At the PBE0-D3(BJ) level, the gas-phase reaction SnCl3(O2CH) → SnHCl3 + CO2 (remark: not checked against measurements) shows an enthalpy of activation at 298 K (one step) of 160.1 kJ mol⁻¹ and a molar entropy of activation for one step at 298 K and 1 bar of 0 J/(mol K).
According to ωB97M-V//ωB97X-D3(BJ), the gas-phase reaction Al(CH3CH(CH3)O)(CH3)2 + cyclo[NHSiH2NHSiH2] → Al(NHSiH2NHSiH2CH3)(CH3CH(CH3)O)(CH3) (second reactant: a molecular model of a silazane ring of two Si; surface modeled: silicon nitride) (remark: not checked against measurements; a structure keeps a stray imaginary mode) has an activation enthalpy at 298 K relative to the separated reactants on the singlet surface of -26.3 kJ mol⁻¹.